Calculated properties

crystal & case & functional & remark & ¹⁷O isotropic hyperfine coupling constant [MHz] & ¹⁷O hyperfine tensor eigenvalue closest to zero [MHz] & ¹⁷O hyperfine principal value (intermediate in magnitude) [MHz] & principal ¹⁷O HFCC (largest in magnitude) [MHz] \\
\hline
amorphous InGaZnO₄ with a low mass density of 4.75 g cm⁻³ & O atom (neighbours Ga at 1.89 Å (which has 4 O), In at 2.10 Å (4 O), In at 2.14 Å (3 O); 2.63 Å from the defect) at an O vacancy holding one H (charge 0; as H on metal; the missing O was bonded to 2 In and 1 Ga; nearest metals Ga at 1.6 Å, In at 2.3 Å, In at 3.2 Å, Ga at 3.3 Å and In at 3.6 Å) & HSE06 on r2SCAN geometries & not checked against measurements; a learned potential made the glass; this form is never the stable one in HSE06 & -115 & -103 & -103 & -139 \\